## ThCu₂Ge₂ (space group I4/mmm)
PET-OMat-S (machine-learned potential) results
formation energy: -0.50 eV/atom